At the r2SCAN+rVV10 level, a Ti atom (in Cl3Ti; bonded to 3 Cl, and to Ru of the surface) of the adsorbed product of the step TiCl4 → TiCl3* + Cl* on clean (0001) surface of ruthenium (coverage 0.99 per nm²) (remark: the product may have lower forms) shows a minimum Ti–Cl bond length of 2.33 Å, a longest Ti–Cl bond length of 2.38 Å, an interatomic distance of the Ti-Ru bond (adsorbate to substrate) of 2.17 Å and a height h above the top non-H atom of the adsorbate-free slab of 2.1 Å.
According to r2SCAN+rVV10, a Ti atom (in Cl3Ti; bonded to 3 Cl, and to 2 O of the surface) of the adsorbed product of the step O-H* + TiCl4 → O-TiCl3* + HCl on TiO2(001) (anatase, hydroxylated, terminal OH at 4.7 nm⁻²) (coverage 0.78 per nm²) (remark: the real surface's full reconstruction is left out; the product may have lower forms) has a minimum Ti–Cl bond length of 2.19 Å, a longest Ti–Cl bond length of 2.34 Å, a shortest adsorbate–surface Ti–O distance of 1.81 Å, a maximum bond length r_max(Ti–O_surf) of 1.98 Å and a height h above the top non-H atom of the adsorbate-free slab of 0.9 Å.